DFT results

Q: What does r²SCAN+D3(BJ)-ATM give for an ultrathin sheet of Ta2BSe2?
A: The work function is 5.27 eV.

Task: estimate the DFT (r2SCAN) result for Ag4Sb3AsSe4 (Pm).
Answer: mean distance from Sb to its 4 nearest neighbours 2.753 Å and mean distance from As to its 4 nearest neighbours 2.627 Å

Q: What does DFT (PBEsol) give for TaNb2Ru5 (Pbam)?
A: The formation energy is -0.26 eV/atom.

Q: What does hybrid DFT (HSE06) give for CoPdAs6 (C2/m) (remark: doubtful)?
A: The density of states within about 0.4 eV of the Fermi level is 0.302 states/eV per atom.